crystal & space group & case & theory & remark & ionisation energy [eV] \\
\hline
monoclinic ZrPtS$_{2}$Se$_{2}$ & Pm & two-dimensional structure, 1-layer-thick film & r2SCAN+rVV10 & doubtful & 6.12 \\